At the r²SCAN level, Cl at the Σ13 (510)[001] symmetric tilt grain boundary in bcc Mo (substituting for Mo 0.8 Å from the boundary plane, one solute atom per 0.76 nm²) (remark: this method missed its lab check; the solute relaxes over 1 Å off that site) shows a segregation energy ΔE_seg from a bulk Mo substitutional site (negative if bound) of -2.56 eV.